Calculated properties

compound & space group & case & experiment & method & remark & result \\
\hline
Mn2CuGaN & P4/mmm & - & - & r2SCAN & not the ground state & N(E) within ~0.2 eV of E$_{F}$ 0.366 states/eV per atom; near-E$_{F}$ spin polarization -26.07 %; largest local magnetic moment (spin contribution) 3.496 μB \\
tetragonal BaLi$_{2}$O$_{4}$Si & I$\bar{4}$2m, #121 & -1% biaxial strain in the (100) plane & - & HSE06 & - & m$_{e}$* 0.52 mₑ \\
trigonal Ag-Hf-Rh compound Ag$_{3}$HfRh$_{8}$ & P3m1, #156 & - & - & r2SCAN+SOC & - & ΔE$_{f}$ 0.0 eV/atom \\
monoclinic As$_{3}$LiO$_{8}$ & C2/m, #12 & +1.5% biaxial strain in the (001) plane & - & r2SCAN & - & atomic volume 12 Å³ per atom \\
cubic Mg$_{3}$Ni$_{3}$P$_{4}$ (magnesium nickel phosphide) & P$\bar{4}$3m, #215 & - & - & r2SCAN & - & N(E) within ~0.2 eV of E$_{F}$ 0.416 states/eV per atom \\
tetragonal KAlSe$_{2}$ (potassium aluminum selenide) & I4/mcm, #140 & -2.4% biaxial strain in the (001) plane & - & MACE-MPA-0 (machine-learned potential) & - & atomic volume 26 Å³ per atom \\
NiCu4 & P42/m & - & Cu0.8Ni0.2 (alloy): band gap 0 eV (metallic, no gap) & HSE06 & - & calculated bandgap 0.0 eV \\
Ti2InN & P63/mmc & - & - & LDA & doubtful: it includes the strain energy of another functional's geometry & ΔE$_{f}$ -1.4 eV/atom \\